Simulation summary

crystal	case	theory	effective coordination number of Ge	average first-shell bond length of Ge [angstrom]	effective coordination number of Hf	average first-shell bond length of Hf [angstrom]	effective coordination number of Zr	average first-shell bond length of Zr [angstrom]
Ge-alloyed polar Pca2₁ Hf0.75Zr0.25O2 with Ge on 6.25% of cation sites	fully relaxed, single Hf23Zr7Ge2O64 SQS	r2SCAN+rVV10	5.6	1.918	6.5	2.120	6.7	2.139